DFT results

- TiNiCu2(010) surface (Pmmn, #59), no spin: r²SCAN work function φ 4.73 eV
- Ti6Ru7Be(02-21) surface (R-3, #148): r²SCAN work function φ 4.17 eV
- Sc2ZrWRu4(01-12) surface (R-3m, #166): r²SCAN work function φ 3.32 eV
- La3Mg3Ni2Al(10-11) surface (P-62m, #189), no spin: PBEsol work function φ 3.24 eV